Simulation summary

compound; space group; functional; result
tetragonal CaGa2Te4; I422, #97; r2SCAN+rVV10; magnetic moment 0.00 μB per atom
rhombohedral RhTi15S32; R3m, #160; r2SCAN meta-GGA; volume per atom 19.5 A^3/atom